First-principles data

| Compound | Symmetry | Case | Theory | Ratio of the best direction's lattice thermal conductivity to the worst's at 300 K by the Boltzmann equation in a learned potential | Mean width of the phonons, as a share of their frequency, at 300 K by the Boltzmann equation in a learned potential [%] | Share of the lattice thermal conductivity that is tunnelling between modes at 300 K by the Boltzmann equation in a learned potential [%] | Share of the heat-carrying phonons' scattering that is by four-phonon collisions at 300 K by the Boltzmann equation in a learned potential [%] | Free path beyond which half of the heat is carried at 300 K by the Boltzmann equation in a learned potential [nm] |
|---|---|---|---|---|---|---|---|---|
| CsRb$_{2}$Re$_{4}$Se$_{2}$Te$_{8}$Tl | R3 | temperature: 300 | Boltzmann equation in PET-MAD, on a structure that the potential relaxed and DFT didn't | 1.07 | 6.90 | 70.00 | 16.0 | 11.9 |